First-principles data

Formula  Space group  Case  Method  Remark  Mean electron effective mass [m_e]
SnSi7C8  R3m, No. 160  +1% biaxial strain in the (0001) plane  PBEsol  -  0.54
B7NP6  I-4m2, No. 119  +3% biaxial strain in the (001) plane  PBEsol  -  0.32
Mg2In3GaO8  R-3m  -  r²SCAN  -  0.28
WMoO4  Amm2  -  r2SCAN+rVV10  doubtful  0.62